Task: estimate the BEEF-vdW on rev-vdW-DF2 geometries result for an ordered monolayer of the thiol C12H23F3S (R-SH → RS* + ½ H2, R = 12,12,12-trifluorododecyl) on adsorbate-free Mo(110) surface (surface density 4.09 molecules per nm², 2 in each cell) (remark: not checked against measurements).
Answer: energy of reaction per attached molecule starting from the unfunctionalised substrate and the gas (negative if downhill) -3.01 eV and work function of the surface without the monolayer 4.80 eV

Q: What does harmonic transition-state theory on RPBE//rev-vdW-DF2 give for the formation of surface-bound ethylcyclopentadienyl and SiI3 from adsorbed cyclo[C(CH2CH3)(SiI3)CHCHCHCH] on the Si termination of CoSi2(111)?
A: The log10 of the backward rate constant in site⁻¹ s⁻¹ at 300 °C and unit coverages is -4.5 and the log₁₀ of the surface reaction probability per collision from the gas phase at 300 °C is -21.0.

Q: What does rev-vdW-DF2 give for SiHF2* → SiF2* + H* on C49 TiSi2(021) (Si-terminated, a < c < b setting) (remark: this method missed its lab check; the barrier may be too low, as DFT didn't follow the whole path)?
A: The E_TS − E_IS, with the adsorbed reactant as initial state is 0.51 eV.

Q: What does hybrid DFT (HSE06) give for gadolinium and fluorine co-doped monoclinic ZrO2 (P21/c) with cation-site and anion-site dopant fractions of 6.25% and 3.12% respectively (zero external stress, random alloy modelled by one Zr30Gd2O62F2 SQS) (remark: not checked against measurements; 4f levels left out)?
A: The computed E_gap (counting any defect levels) is 5.4 eV.

Q: What does PBEsol ΔSCF on r2SCAN+rVV10 geometries give for a surface F atom (bonded to Al; accepting an H bond from Br; 0.4 Å above the adsorbate-free surface's top heavy atom) beside intact adsorbed HBr on amorphous Al2O3 with 7.2 F per nm² (coverage 0.90 per nm²) (remark: its lab check passed, but had no case like this; one small patch, and a learned potential made the glass; the surface is metastable, as it has a lower form; a bond of the surface opens)?
A: The F 1s BE (vs. E_vac of the adsorbate-free surface, one-point calibration to experiment) is 691.82 eV.

Q: What does optB88-vdW//rev-vdW-DF2 give for atomic hydrogen bound to Rh(111) in the presence of 1.3 preadsorbed acac ligands per nm² (1.57 nm² cell, acac: acetylacetonate) (remark: the same calculation in rev-vdW-DF2 missed its lab check on clean surfaces; the clean surface's cell may differ in width)?
A: The change in adsorption energy relative to the clean surface (positive = weaker binding) is 0.01 eV.

Q: What does rev-vdW-DF2 give for the reaction CH3C* → CH3* + C* on Al/Ni-terminated NiAl(110) (remark: not checked against measurements)?
A: The reaction energy for separately adsorbed reactants and products is 0.69 eV.

Q: What does ωB97X-D3(BJ) give for gaseous GeBrI2⁺ (singlet, cation of: bromodiiodogermyl radical)?
A: The energy of zero-point vibrations is 0.076 eV.